SCAN+rVV10 run on SrMg8Ir4 (space group I4/mmm) finished: density of states N(E) averaged over approximately EF ± 0.4 eV = 0.655 states/eV per atom
r2SCAN+D3(BJ)-ATM run on Ca2SnO4 (space group Pbam), Ir substituting for Sn, 1 in 4 finished: net magnetic moment of the simulation cell (spin only) = 1 Bohr magnetons, largest atomic spin magnetic moment = 0.567 Bohr magnetons